We ran HSE on Cd2Au3AgO8 (P-1, No. 2) and found that its E_mix (ref. Ag2CdO4 and Au2CdO4, both I41/a) is -2.769 meV per atom.